Computed values

| crystal | space group | system | functional | remark | result |
|---|---|---|---|---|---|
| CoSi2 film grown by thermal ALD from successive CoH(PF3)4, SiH4 and H2 exposures, in that order, on Co/Si-terminated CoSi2(110) | - | doses: 10 Pa for 2 s then 100 Pa for 10 s then 100 Pa for 10 s, with 5 s purges | a mean-field microkinetic model on optB88-vdW//rev-vdW-DF2 (worse than guessing on published processes) | this model missed its lab check; growth from the precursor alone may be false; some by-products' volatility is assumed; no growth of CoSi2, with solid SiP favoured; that may be false, as this functional puts deposition too far uphill; not yet steady | net Co loading per cycle at T = 300 °C 0.012 atoms/nm²; net Si loading per cycle at T = 300 °C 0.025 atoms/nm² |
| amorphous In-Ga-Zn oxide (In:Ga:Zn = 3:2:1) | - | Ga atom (neighbours O at 1.82, 1.83, 1.90 and 1.97 Å; nearest metal Ga at 2.82 Å; 1.86 Å from the defect) at an O vacancy (charge +2; the missing O was bonded to 1 In and 2 Ga; nearest metals Ga at 1.9 Å, Ga at 2.1 Å, In at 2.1 Å, In at 3.3 Å and Ga at 3.5 Å) | r²SCAN ΔSCF | not checked against measurements; a learned potential made the glass; includes a lasting rearrangement of the glass; without the cell's charged background, about 0.2 eV higher per unit of positive charge | Ga 2p core-level binding energy shift relative to the Ga average in the defect-free film 0.74 eV |
| perovskite-type CaTiO3 in which sodium replaces 1 of the calcium atoms and niobium replaces 1 of the titanium atoms in 8 formula units | - | one special quasirandom structure, stress-free, space group P1, pseudo-cubic axes ordered a ≤ b ≤ c | DFT (LDA) | not checked against measurements; the perovskite cell's tilts and polarity may come from its cation order; the cell is polar, so this may be a frozen ferroelectric's response; includes local shifts around the defects | ionic polarisation (point-charge model, formal valences) 9.2 μC cm⁻² |
| bare amorphous InGaZnO4 | - | band of the Al-C stretch of CH3 bonded to Al (mixed with the motion of the slab's own bonds; one mode per cell) at the reacting site after the step AlMe2* → AlMe* + Me* (earlier: AlMe3 monomer dissociates at its bond to Me), 1.2 nm² cell | DFT-PBEsol | not checked against measurements; one small patch, and a learned potential made the glass; the product may have lower forms; rough, from few k-points | infrared intensity per cell, sum of the two in-plane polarizations 140 km/mol |
| Re | P63/mmc | free-standing (0001) nanofilm (thickness 0.45 nm), conduction along [1-100] at 300 K, 2 atomic planes thick | PBEsol + non-self-consistent spin-orbit coupling on rescaled r²SCAN geometries | not checked against measurements | G_ball/W 8.60 G₀/nm; ballistic conductance per unit cross-sectional area 1.50 ×10¹⁵ S/m²; (G_bal/A)/(G_bal/A)_bulk 1.54; σ/σ_bulk (same constant τ) 1.39 |
| amorphous SiO2 of ordinary density, built by bond switching | - | one Cl2 molecule, at one cell's bottleneck, in a ring of 7 Si and 7 O atoms, centred 2.54 Å from the nearest atom of the undisturbed glass, closest contact Cl to O 2.61 Å | r²SCAN on r²SCAN+rVV10 geometries | not checked against measurements; the glass is a bond-switching model | permeation activation energy EP (maximum along the most favorable pathway through the glass, measured from the free gas) 1.73 eV; overall diffusion barrier along the optimal minimum-energy path (MEP) through the glass, referenced to the lowest-energy site 1.97 eV |
| HfZrO4 | Pc | substitutional Y on the Zr site adjacent to the H interstitial (Y_{Zr}–H_{i}), polar orthorhombic phase, Hf and Zr in alternate (001) planes, charge -1, spin 1/2, about C1 symmetry, nucleus: Zr with 7 O at 2.11 to 2.28 Å and 1 H at 2.50 Å, with the most spin | hybrid DFT (HSE06) | hardly checked against measurements for such a metal; this charge is never the stable one; much of the isotropic part may be the PAW potential's error; the isotropic part is numerically unsure by about 3 MHz; the orbital term is left out, and may be large; the isotropic part lacks core polarization | smallest-magnitude principal value of the ⁹¹Zr hyperfine tensor 6.21 MHz; intermediate-magnitude principal value of the ⁹¹Zr hyperfine tensor 60.0 MHz; A(⁹¹Zr) principal value (largest in magnitude) 63.2 MHz |
| Pd | Fm-3m | pure shear stress on the (111) plane in the [-1-12] direction | DFT (r2SCAN) | this method missed its lab check; a lower, probably false magnetic state was set aside; in r2SCAN an instability sets in before the peak | τ_ideal (true shear stress, first peak) 6.49 GPa; normalized ideal shear strength τ_max/G 0.228 |
| ZnF2(110) | - | reaction Zn(dmae)* + F* → Zn vacancy + ZnF(dmae)(g) (dmae = 2-dimethylaminoethoxide) at a top Zn atom (originally bonded to 5 F), surface unit cell of 1.65 nm² | rev-vdW-DF2//r²SCAN+rVV10 | not checked against measurements | E_des of the etch product 3.91 eV |
| C on O's site with added H near the interface of amorphous Al2O3 on β-Ga2O3(-201) | - | 0.8 Å on the β-Ga2O3 side of interface 1 | hybrid DFT (HSE06) | one site in one model; the passivant doesn't stay bonded at the defect; the defect moves or rebonds away from this site; this method missed its lab check | a_iso (69Ga, atom with the most spin, q = +6) 1763.6 MHz |
| W | Pm-3n | diffusion of interstitial Cl | PBEsol + harmonic transition-state theory on rescaled r²SCAN geometries and vibrations | not checked against measurements; most of the impurity would be trapped at vacancies, so a measured diffusivity would be lower | log₁₀ D (D in m²/s) at 100 °C -20.5; log₁₀ D (D in m²/s) at 400 °C -14.0; log₁₀ D (D in m²/s) at 800 °C -10.9; activation energy for diffusion from the Arrhenius slope at 400 °C 1.09 eV; log10 of the diffusion pre-exponential factor D0 (m²/s) at 400 °C -5.8 |
| Ge(100)-(2×1), with one H on each dimer atom | - | O atom (in O2; bonded to O, and to Ge of the surface; one of 2 alike) of reacted O2 (inserted into a surface Ge-Ge bond), coverage 0.78 per nm² | PBEsol ΔSCF on r²SCAN+rVV10 geometries | not checked against measurements; other products may be lower; less sure, as electrons probably drifted into a level that the hole pulls down | shift in O 1s core ionisation energy relative to oxygen attached to 2 H in H2O gas -3.95 eV |
| corundum (Al2O3) | - | substitutional Ga on the Al site adjacent to the H interstitial (Ga_{Al}–H_{i}), N↑ − N↓ equivalent to 1 μB at q = -2 and 0 μB at q = -3, higher-lying local minimum at q = -2 | DD-r²SCAN | it has rearranged away from the named sites; the pair isn't bound at some charges; such barriers missed their lab check, and real ones can be far lower | ΔEb for electron capture, q = -2 (classical, from potential energy curves along the configuration coordinate) 0.01 eV; electron capture barrier from Marcus theory (initial charge state -2) 0.01 eV |
| zinc-blende ZnSe | F-43m | Cl on Se's site, in its lowest form at each charge | DFT (r2SCAN) | not checked against measurements | isotropic elastic dipole in charge state +1 with the Fermi level at the VBM (positive for lattice expansion) 2.1 eV |
| rutile GeO2 | P42/mnm | diffusion of interstitial vanadium, path: the lowest for long-range travel along one line, charge +3 | DFT (r2SCAN) | the supercell may bias an open shell's anisotropy; not checked against measurements | migration energy Em at ΔV/V0 = -1.5% (hydrostatic) 0.768 eV; migration energy Em at ΔV/V0 = +1.5% (hydrostatic) 0.724 eV; diffusion barrier at -2% equibiaxial strain in the (001) plane 0.846 eV; diffusion barrier at +2% equibiaxial strain in the (001) plane 0.693 eV; Em under [100] uniaxial stress at -1% strain (most favourable orientation) 0.862 eV; Em under [100] uniaxial stress at +1% strain (most favourable orientation) 0.837 eV |
| Si | - | substitutional Au impurity adjacent to a substitutional Sb impurity (AuSi–SbSi), q = -1, S = 1/2, approximate Cs symmetry | hybrid DFT (HSE06) | - | total gold spin population 0.20 electrons; total antimony spin population 0.01 electrons; total silicon spin population 0.80 electrons |
| Cu | Fm-3m | ordered substitutional alloy with Nb occupying 1/16 of the Cu sites, charge-neutral Cu15Nb supercell (Im-3m) under uniaxial tensile stress along [110] | RPBE | - | tensile Cauchy stress σ at a strain of 10% 2.75 GPa |
| NiSi | Pnma | off-center O on Si's site | PBEsol + defect scattering theory | not checked against measurements | Δρ0,avg/c in the dilute limit 27.0 μΩ cm per at.% |
| A-La2O3 | - | substitutional Y on the La site adjacent to a vacancy on the O sublattice (YLa–VO), -2 charge state, on the 6-fold coordinated O site (O–La = 2.73 Å) | DFT (r2SCAN) | leaves out electrons in basins with no nucleus | mean Bader charge per atom for 2 O atoms lying 2.3 Å from the defect center -1.42 e; Bader atomic charge at a single O site (distance to defect centre: 2.9 Å) -1.47 e; Bader atomic charge at a single La site (distance to defect centre: 3.0 Å) 1.92 e; mean Bader charge per atom for 2 La atoms lying 3.1 Å from the defect center 1.92 e; Bader atomic charge at a single La site (distance to defect centre: 3.2 Å) 1.95 e; q_Bader(O) at 3.3 Å from the defect centre (mean of 2 atoms, lower-valued of 2 distinct sets there) -1.42 e |
| interstitial oxygen near the interface between HfO2 and Si(001) | - | 0.5 Å into the amorphous HfO2 from interface 1, the upper (001) face of Si against HfO2, bonded to 1 Hf + 2 Si at charge 0, bonded to 1 Hf + 1 Si at charge -2 | TASK | one site in one model; one charge is only metastable; its rebonding leaves an atom further out short of a bond; the defect moves or rebonds away from this site; not converged with the cell's size; the same calculation in HSE06 missed its lab check | trap energy ET − EV for the 0/-1 transition, referenced to the Si valence band 3.89 eV |
| a shorted capacitor of polar (Pca21) Hf0.5Zr0.5O2 (111) between Pt(111) electrodes | - | 6 cation planes thick, ordered alloy, fcc Pt strained to fit the film, abrupt single-domain model, polarization counted from cubic fluorite, with Al in place of all the outermost cations and 1/2 O removed for each outermost cation at its top interface, polarized away from the top interface | PBEsol on r²SCAN+rVV10 geometries | not checked against measurements; an electrode reconstructed; an electrode reconstructed in the reference capacitor | top-contact Schottky barrier for electrons minus that of the stoichiometric contact 0.00 eV |
| amorphous mixed oxide of indium, gallium and zinc in the atomic proportions 1:3:2 | - | O atom (bonded to 2 Ga and 1 Zn; 3.35 Å from the defect) at an O vacancy (charge +2; the missing O was bonded to 2 In and 1 Ga; nearest metals In at 2.2 Å, Ga at 2.8 Å, In at 3.0 Å, Zn at 3.2 Å and Ga at 3.3 Å) | HSE06 on r²SCAN geometries | such values missed their lab check; a learned potential made the glass | oxygen-17 quadrupolar coupling C_Q 5.37 MHz |
| fluorinated anatase TiO2(101), with 5.2 terminal F and 5.2 bridging F per nm², after adsorbing 6.9 HF per nm² | - | surface unit cell of 1.16 nm² | r²SCAN+rVV10 | a rebuilt layer, which a real surface needn't reach; from a provisional projection | mean ICOHP of the intact back bonds to F, O before the modification (lifted surface Ti bonded to 3 F of the added atoms) -3.51 eV; mean ICOHP of the intact back bonds to F, O after the modification (lifted surface Ti bonded to 3 F of the added atoms) -2.30 eV |
| amorphous In-Ga oxide (In:Ga = 1:5) | - | O atom (neighbours Ga at 1.83 Å (which has 4 O), Ga at 1.90 Å (5 O), In at 2.11 Å (6 O)), defect-free, quenched sample 5, 1 eV broadening, energy scale calibrated to ZnO's measured peak | r²SCAN with half a core hole | such values missed their lab check; a learned potential made the glass | O K-edge onset energy (σ = 0.25 Mb) 532.47 eV; E_centroid (O K-edge XAS, 528–548 eV) 539.42 eV; oxygen K-edge absorption peak energy (1st of 3 peaks) 533.9 eV; energy of the 2nd of 3 maxima in the oxygen K-edge X-ray absorption spectrum 540.2 eV; O K-edge XAS peak energy E_peak (3rd of 3) 544.9 eV |
| monoclinic HfO2 | P21/c | F on O's site next to Mg on Hf's site, charge 0, spin 1/2, on the O site with 3 Hf at a mean 2.08 Å, about C1 symmetry, nucleus: Hf with 7 O at 2.03 to 2.22 Å, 2.17 Å from the atom with the most spin | PBEsol on HSE06 geometries | this charge is never the stable one | site spin magnetisation (Voronoi-cell integration) -0.011 electrons |
| AlN | - | substitutional Ca on the Al site adjacent to substitutional Ca on the Al site (CaAl–CaAl), charge 0, spin 1, about C1 symmetry, nucleus: Al with 4 N at 1.85 to 1.90 Å, 3.45 Å from the atom with the most spin | hybrid DFT (HSE06) | - | ²⁷Al quadrupolar coupling constant 6.37 MHz; quadrupolar asymmetry parameter ηQ 0.86; site spin magnetisation (Voronoi-cell integration) -0.007 electrons; s contribution to the site's PAW-sphere spin magnetisation -0.003 electrons; l = 1 component of the spin population in the atom's PAW sphere -0.006 electrons; d-projected spin magnetization within the atom's PAW sphere 0.003 electrons |
| OH-terminated bixbyite Y2O3(111) with a bridging OH density of 3.1 nm⁻² | - | C atom (in C2F3O2; bonded to 3 F and C) of the adsorbed product of the step OH* + CF3COOH → O2CCF3* + H2O, θ = 0.52 nm⁻² | r²SCAN+rVV10 | the product may have lower forms | shortest C–F bond length 1.33 Å; longest C-F bond distance 1.37 Å; r(C-C) 1.56 Å; z coordinate relative to the highest non-hydrogen atom of the slab without adsorbate 1.4 Å |
| unfunctionalized (10-10) face of ZnO in the wurtzite structure | - | N atom (in C6H18N3Sn; bonded to 2 C and Sn, and to Zn of the surface; one of 2 alike) of the adsorbed product of the step Sn(NMe2)4 → Sn(NMe2)3* + NMe2*, θ = 0.75 nm⁻² | r²SCAN ΔSCF on r²SCAN+rVV10 geometries | not checked against measurements; the product may have lower forms | shift in N 1s binding energy from that of N bonded to 2 C and Sn in tetrakis(dimethylamido)tin(IV) vapour 0.66 eV; ΔBE_initial(N 1s) vs. N bonded to 2 C and Sn in Sn(NMe2)4(g) 2.00 eV; screening contribution to the N 1s binding-energy shift relative to N bonded to 2 C and Sn in tetrakis(dimethylamido)tin vapour -1.34 eV |
| amorphous mixed oxide of indium, gallium and zinc in the atomic proportions 1:2:1 | - | O atom (bonded to 1 In and 2 Ga; 2.97 Å from the defect) at an O vacancy (charge 0; the missing O was bonded to 1 In, 1 Ga and 1 Zn; nearest metals Ga at 1.7 Å, Zn at 1.7 Å, In at 2.9 Å, Ga at 3.1 Å and Ga at 3.2 Å) | DFT (r2SCAN) | not checked against measurements; a learned potential made the glass; includes a lasting rearrangement of the glass; with the core hole its sign may differ | ΔEB(O 1s, initial state) with respect to the pristine-film O average 0.82 eV; defect-induced initial-state shift in the O 1s binding energy of the same atom 0.25 eV |
| aqueous [Ce(H2PO2)(H2O)7]²⁺ | - | dodecahedral, doublet, ligand bound by 1 O; ligand, in any protonation state: hypophosphite | B3LYP-D4/C-PCM with no outer waters | - | highest ν_harm 3840 cm⁻¹ |
| amorphous In-Ga-Zn oxide (In:Ga:Zn = 3:1:1) | - | O atom (bonded to 1 In, 1 Ga and 1 Zn; 3.82 Å from the defect) at interstitial H (charge +1; as a hydroxyl; nearest metals In at 2.3 Å, In at 2.6 Å, In at 2.7 Å, In at 2.9 Å and In at 3.3 Å) | DFT (r2SCAN) | not checked against measurements; a learned potential made the glass; includes a lasting rearrangement of the glass; without the cell's charged background, about 0.2 eV higher per unit of positive charge; with the core hole its sign may differ | ΔEB(O 1s, initial state) with respect to the pristine-film O average -0.20 eV; defect-induced initial-state shift in the O 1s binding energy of the same atom -0.03 eV |
| beta-Ga2O3 | C2/m | C on O's site next to Si on Ga's site, charge 0, spin 1/2, on the Ga site with 4 O at a mean 1.84 Å and the O site with 3 Ga at a mean 1.87 Å, about C1 symmetry, nucleus: O with 1 Si at 1.68 Å and 2 Ga at 2.05 to 2.15 Å, 2.81 Å from the atom with the most spin | hybrid DFT (HSE06) | - | ¹⁷O A-tensor eigenvalue of smallest magnitude -5.15 MHz; oxygen-17 hyperfine interaction tensor eigenvalue with the middle absolute value -5.27 MHz; ¹⁷O A-tensor eigenvalue of largest magnitude -12.7 MHz; core-polarization contribution to the ¹⁷O isotropic hyperfine coupling constant 1.67 MHz |